Calculated properties

RuSi (Pm-3m), Ca migration by the vacancy mechanism, on Si's site, paired with a vacancy of Si
functional: PBEsol on r²SCAN geometries
remark: the same calculation in r2SCAN missed its lab check; may not be converged with the cell's size
extrinsic diffusion activation energy (fixed vacancy concentration): 2.61 eV

interstitial H in amorphous In2O3 (in cells of 150 atoms), in charge state +1, bonded as H–O(In)3 with O–In distances 2.12, 2.17, 2.39 Å, next O 2.12 Å from H
functional: DFT-r2SCAN
remark: a learned potential made the glass; this method's wavenumbers just missed their lab check
harmonic O-H stretching frequency: 3621 cm^-1
O–H bond distance: 0.972 Å
Bader net charge on hydrogen: 0.58 e

amorphous HfO2 on monolayer WSe2, Hf atom (bonded to 7 O at 2.05 to 2.50 Å and 1 Cl at 2.38 Å; bonded to the added Cl; 2.8 Å into the amorphous HfO2 from the interface) at an O dangling bond (backed by one Hf) with Cl in place of the O (charge 0; 1.2 Å into the amorphous HfO2 from the interface) in a stack
functional: PBEsol ΔSCF on HSE06+D3(BJ) geometries
remark: atoms' shifts narrowly missed their lab check; one small model of the interface; the frozen core made Hf's shifts 21% too large in test molecules
XPS binding-energy shift of Hf 4f from the same atom's defect-free value: 0.22 eV
Hf 4f initial-state shift referenced to the same atom without the defect: 0.40 eV
ΔEB^final(Hf 4f), screening term only, vs. the same atom without the defect: -0.18 eV

B1 magnesium oxide, palladium dopant on a magnesium site, total magnetic moment 1 μB for q = -1 and 0 μB for q = -2
functional: DFT-HSE06
trap level Et − Ev (−/2−): 5.82 eV
trap depth Ec − Et (−/2−): 0.71 eV

bare Re(0001), ordered monolayer of the carboxylic acid C5H10O2 (R-COOH → RCOO* + ½ H2, R = butyl)
functional: r²SCAN+rVV10 on rev-vdW-DF2 geometries
remark: this kind of calculation missed its lab check
surface coverage that minimizes the energy per molecule (out of 3.81, 4.36 and 5.08): 4.36 molecules/nm²

RhAl (CsCl prototype), Σ3 (111)[1-10] symmetric tilt grain boundary, Sn on Rh site, areal solute density 1/0.61 nm⁻²
functional: DFT-r2SCAN
remark: not checked against measurements; the fracture surfaces are metastable
Rice-Wang change in work of separation per solute atom, solute at its most stable site on either fracture surface (negative if embrittling): -2.84 eV
segregation-induced change in ideal work of fracture per unit area, solute at its most stable site on either fracture surface: -0.74 J m-2
E_seg^FS (substitutional in bulk RhAl → lowest-energy site on either fracture surface, negative = bound): -5.30 eV

MoN (Pnma), Ta migration by the interstitial mechanism, axes b < c < a
functional: optB86b-vdW on r²SCAN geometries
remark: not checked against measurements; the perfect host can distort, which makes this less sure
migration barrier Em (∥ [100]): 2.21 eV
migration barrier in all three dimensions: 2.61 eV
transition-state solution energy of Ta, highest saddle, vs. elemental bulk Ta: 9.17 eV
relative energy of the true interstitial configuration, referenced to the most stable configuration with the atom on a host site: 1.74 eV
migration barrier for purely interstitial diffusion, without occupying a host lattice site: 3.91 eV

cobalt disilicide (CoSi2) (Fm-3m), CaF2-type, under uniaxial tensile stress along [211]
functional: DFT-r2SCAN
remark: not checked against measurements; in r2SCAN an instability sets in before the peak
nominal tensile strain at the stress maximum: 25 %

monoclinic zirconia (P2_1/c), defect pair of a nitrogen dopant on an oxygen site and a calcium dopant on a zirconium site, charge +1, at a 3-fold site of O, C1 symmetry, atom: the defect's N, with 1 O, 2 Zr and 1 Ca as neighbours
functional: DFT-r2SCAN
single-atom spring constant k_max along the stiffest direction with all other atoms clamped: 58.1 eV/Å²
self-force constant along the middle principal axis with the rest of the lattice frozen: 7.27 eV/Å²
on-site IFC (softest axis, other atoms fixed): 6.05 eV/Å²

free-standing β-Ga2O3 (010) slab (C2/m phase) with 10 cation layers, hkl in the 12.2 × 3.0 × 5.8 Å cell setting, O → 2 Cl substitution at a coverage of 2 per 69 Å² on each surface
functional: PBEsol on r²SCAN+rVV10 geometries
remark: not checked against measurements
surface energy σ (mean of both faces, relative to the crystal and free HCl and H2O at 0 K): 0.53 J m-2
energy relative to the bulk β (C2/m) phase and free HCl and H2O at 0 K: 115.2 meV per cation
E(products) − E(reactants) per O replaced by 2 Cl when the clean slab reacts with HCl and liberates H2O: -1.786 eV
absolute value of the vacuum-level discontinuity across the film: 0.00 eV

polar o-HfO2 co-doped on the cation sublattice with Ba (3.12%) and W (3.12%), fully relaxed (zero stress), one Hf30BaWO64 SQS realization, single ferroelectric domain, Voigt axes 1 ∥ long lattice vector and 3 ∥ P counted from fluorite
functional: r²SCAN+rVV10
remark: not checked against measurements
elastic constant C44: 92 GPa
elastic constant C55: 88 GPa
elastic constant C66: 127 GPa

CH2CH2I/Ir(111) with 3.1 acac nm⁻² preadsorbed, 1.61 nm² cell, acac: acetylacetonate
functional: r²SCAN+rVV10//rev-vdW-DF2
remark: the same calculation in rev-vdW-DF2 missed its lab check on clean surfaces; the layer rearranges into a higher form than its reference, and a lower one may exist; an adsorbed state may be short-lived; the layer has a lower arrangement that the search missed; the search may have missed a lower arrangement of the layer
formation energy w.r.t. CH4(g) + HI(g) + H2(g): 1.11 eV